Calculated properties

AlH(CH3)2(ad) → Al(CH3)2(ad) + H(ad) on Al/Co-terminated CoAl(110) precovered with CO at 6.6 × 10¹⁴ cm⁻², cell cross-section 0.91 nm^2 by harmonic transition-state theory on optB88-vdW//rev-vdW-DF2 (remark: the same calculation in rev-vdW-DF2 missed its lab check on clean surfaces' barriers; only an estimate, as no saddle converged) => log10 of the forward rate constant in s⁻¹ at 200 °C 10.2, log10 of the forward rate constant in s⁻¹ at 300 °C 10.6, log10 of the forward rate constant in s⁻¹ at 400 °C 10.9, log10 of the reverse rate constant in s⁻¹ at 300 °C, per site at unit coverages 7.8, decadic logarithm of the reactive sticking coefficient at 300 °C in the absence of blocking by the layer 0.0
OH-terminated α-cristobalite SiO2(101) with 4.9 single Si-OH groups per nm², band of the rock of CH2 bonded to C and Mo (one mode per cell) at the reacting site after the step O-MoCl4* + AlEt3 → O-MoEtCl3* + AlEt2Cl (earlier: MoCl5 binds at O-H and loses Cl as HCl), supercell cross-section 1.6 nm² by rev-vdW-DF2 (remark: not checked against measurements; the product may have lower forms) => infrared intensity per cell for polarization perpendicular to the surface 0.0 km/mol
TiSi2 (space group Fddd), substrate-free layer, 0.87 nm thick, parallel to the (111) plane, shortest axis a, longest axis c, slab of 14 atomic planes terminated by Si on both sides, cut 0.28 Å above the next Si plane, top face carrying an ordered N layer at 4.4 atoms nm⁻² by r2SCAN => density of states at the Fermi energy per conductor atom 0.472 states/(eV atom)
monoclinic HfO2, W atom occupying a Hf lattice site neighboring a Lu atom occupying a Hf lattice site, charge -1, spin 1, about C1 symmetry, nucleus: Hf with 7 O at 2.04 to 2.24 Å, 3.41 Å from the atom with the most spin by HSE06 => local spin population from Voronoi analysis 0.006 electrons, d contribution to the site's PAW-sphere spin magnetisation 0.005 electrons
wurtzite AlN (space group P6_3mc), Li atom occupying an Al lattice site neighboring a Ge atom occupying an Al lattice site, charge 0, spin 1/2, about Cs symmetry, nucleus: Ge with 4 N at 1.82 to 1.89 Å, part of the defect, 4.93 Å from the atom with the most spin by HSE06 (remark: the isotropic part lacks core polarization) => ⁷³Ge A-tensor principal component with the smallest absolute value -0.02 MHz, intermediate-magnitude principal value of the ⁷³Ge hyperfine tensor -0.05 MHz, largest-magnitude principal value of the ⁷³Ge hyperfine tensor -0.36 MHz
HfZrO4 (space group Pc), Fe on Hf's site, net spin 5 μB at charge -1 and 4 μB at charge -2 by HISS (remark: such values missed their lab check) => classical (Franck-Condon) emission energy for radiative electron capture at charge -1 1.76 eV, vertical absorption energy for exciting an electron from the defect at charge -2 to the conduction band 3.93 eV
acid hydrolysis of the In–As bond in the InAs cluster model In(OH)2(H2O)-AsH2 by aqueous H3O⁺, microsolvated by 4 additional H2O, c(etchant) = 1 mol/L, bond hydrolysis by ωB97M-V/SMD//B3LYP-D4 (remark: this method missed its lab check; the metal has fewer neighbors than in many solids, so may react far more easily than its film; the metal may hold too few waters; ωB97M-V's barriers on metals are below measured ones) => gas-phase electronic component of the free-energy barrier at 25 °C 195.6 kJ/mol, continuum solvation contribution to ΔG‡ at 25 °C -80.1 kJ/mol, ΔZPVE term in ΔG‡ (25 °C) -19.5 kJ/mol, thermal enthalpy contribution to the Gibbs free energy of activation at 25 °C -0.4 kJ/mol, −TΔS contribution to ΔG‡ at 25 °C 0.2 kJ/mol
GaAs(110) surface, no adsorbates or surface termination groups, reaction H2S → SH* + H* (dissociative adsorption), periodic surface cell, 1.35 nm² by transition-state theory on HSE06-D3(BJ)//r²SCAN+rVV10 (remark: r2SCAN+rVV10 missed its lab check on barriers) => log10[k(400 °C)/s⁻¹], starting from the adsorbed state 5.6
Al4Sb3As (space group P-43m), interstitial Si, an ordered alloy by HSE06 => minimum Si–Al interatomic distance in charge state -2 2.36 Å
HfO2:Nd (Pca2₁, 6.25% cation-site substitution, 1.56% of O sites vacant for charge balance), (001) layer biaxially strained by 0%, one Hf30Nd2O63 quasirandom cell, no configurational averaging by r2SCAN (remark: not checked against measurements) => a-axis lattice constant 5.275 Å, b-axis lattice constant 5.054 Å, c-axis lattice parameter 5.099 Å
diamond cubic Si (space group Fd-3m), Ga on Si's site next to Se on Si's site, charge 0, spin 1/2, about C3v symmetry, nucleus: Ga with 3 Si at 2.38 Å and 1 Se at 2.63 Å, part of the defect, 4.11 Å from the atom with the most spin by HSE06 (remark: probably depends on the cell's size; the isotropic part lacks core polarization) => Fermi contact term for ⁶⁹Ga 7.24 MHz, ⁶⁹Ga anisotropic hyperfine parameter b (A∥ = a + 2b) 5.85 MHz
second saddle point on the aqueous HO2⁻ oxidation pathway of the Si-Ge bond of Si(GeH3)(OH)2-GeH3, a cluster model of SiGe, no further explicit waters, etchant at 1 mol/L, multistep oxidation; at this point: Ge-O forms, Si-Ge breaks, O-O breaks and H transfer by ωB97M-V/SMD//B3LYP-D4 => WBI(Si–Ge_leaving) 0.62, intrinsic atomic orbital partial charge on the central silicon atom 1.35 e, IAO atomic charge on the departing Ge atom 0.11 e
a-InGaZnO (In:Ga:Zn = 1:1:2), Ga atom (bonded to 4 O at 1.83 to 1.91 Å) (the lower in coupling of 2 such), sample 8, generated by quenching, no defect introduced by LAK on r²SCAN geometries (remark: such values missed their lab check; a learned potential made the glass) => C_Q(⁷¹Ga) -10.3 MHz
gaseous BH(OEt), name: ethoxohydridoboron by binary-encounter-Bethe (BEB) theory on G0W0 levels//ωB97X-D3(BJ) (remark: not checked against measurements) => electron energy E_max at peak ionization cross section 76 eV
solid Zr(C6H6NO)2(OtBu)2 (C6H6NO has SMILES [O-]Cc1ccccn1), hypothetical molecular crystal built by substitution into the Ti analogue's structure, P21/c, 8 f.u. per primitive cell by rev-vdW-DF2 => mass per unit volume 1.354 g/cm3, cell edge length parallel to the unique axis 18.011 Å
β-Ga2O3, Cd atom occupying a Ga lattice site, 6-fold O-coordinated Ga site, mean distance 2.00 Å, total magnetic moment 1 μB for q = 0 and 0 μB for q = -1 by HISS (remark: such values missed their lab check) => classical (Franck-Condon) emission energy for radiative electron capture at charge 0 2.61 eV, vertical absorption energy for exciting an electron from the defect at charge -1 to the conduction band 4.95 eV
rutile SnO2, N atom occupying an O lattice site, μ_tot(q = 0) = 1 μB, μ_tot(q = -1) = 0 μB by HISS (remark: such values missed their lab check) => PL FWHM (0 K, hole capture, initial charge -1) 0.53 eV
amorphous In-Ga-Zn oxide (In:Ga:Zn = 2:3:1), In atom (bonded to 4 O at 2.04 to 2.17 Å), defect-free, quenched sample 3 by LAK on r²SCAN geometries (remark: such values missed their lab check, which had only other elements; a learned potential made the glass) => ¹¹⁵In quadrupolar coupling constant C_Q -350 MHz
aqueous Si–N cleavage of the Si(NHSiH3)2F-NHSiH3 cluster model of SiN_x with water as the reactant and H2SO4 as the promoter, 3 additional explicit water molecules, 1 M preassociated etchant, associative pathway by ωB97M-V/SMD//B3LYP-D4 (remark: this method missed its lab check; no saddle was found, so a constrained structure stands in for it) => electronic energy of TS1 (Si–O bond formation) relative to the isolated reactants -31.0 kJ/mol
stibnite Sb2S3 (space group Pnma), interstitial Ar atom by r²SCAN+rVV10 with HSE06 band edges (remark: the carriers may be the host's own; a lower state may be missing; the guest may have taken a host atom's site; a further charge may be stable) => highest stable charge q 2 e
HfN (space group Fm-3m), interstitial Ge atom by RPBE on r²SCAN geometries (remark: not checked against measurements; it pushes an atom of N off its site) => solution energy of Ge relative to bulk Ge 8.19 eV
amorphous In-Ga-Zn oxide (In:Ga:Zn = 2:1:3), O atom (neighbours Zn at 1.94 Å (which has 5 O), Zn at 2.01 Å (4 O), In at 2.21 Å (6 O), In at 2.21 Å (5 O); 3.73 Å from the defect) at an O vacancy (charge 0; the missing O was bonded to 1 Ga and 3 Zn; nearest metals Ga at 1.6 Å, Zn at 1.7 Å, Zn at 1.9 Å, Zn at 2.4 Å and Zn at 3.4 Å), 1 eV broadening, energy scale calibrated to ZnO's measured peak by LAK with a full core hole on r²SCAN geometries (remark: such values missed their lab check; a learned potential made the glass) => E_onset (O K-edge, σ = 0.25 Mb) 531.64 eV, center of mass of the O K-edge XAS spectrum between 528 and 548 eV 538.31 eV, oxygen K-edge absorption peak energy (1st of 3 peaks) 533.5 eV, O K-edge photoabsorption peak location (no. 2 of 3) 537.9 eV, energy position of peak 3 of 3 in the O K-edge absorption spectrum 544.7 eV
B1 MgO, interstitial Au atom, in the energetically most favorable arrangement on its migration route by HSE06 (remark: a rival form or path lies close; not checked against measurements) => lowest principal value of the elastic dipole tensor for q = -1, E_F = E_VBM (positive = expansive) 35.5 eV, middle of the three eigenvalues of the elastic dipole P, charge state q = -1, Fermi level pinned at the VBM, P > 0 for expansion 51.1 eV, P_1 in the -1 charge state for E_F = E_v (elastic dipole principal values ordered P_1 ≥ P_2 ≥ P_3, positive for dilatation of the crystal) 55.6 eV
bare Ir(111), ordered monolayer of the alcohol C8H18O (R-OH → RO* + ½ H2, R = octyl), 5.24 molecules per nm², 1 per cell by rev-vdW-DF2 (remark: not checked against measurements) => WF of the uncoated surface 5.79 eV